{"formula": "AlAgGe2O6", "sg": "R-3", "xc": "GGA-PBEsol", "mean electron effective mass [m_e]": 0.36}
{"formula": "Mo2W2S3Se5", "sg": "P3m1", "case": "-3% biaxial strain in the (0001) plane, other dimensions held", "xc": "GLLB-SC", "mean electron effective mass [m_e]": 0.46}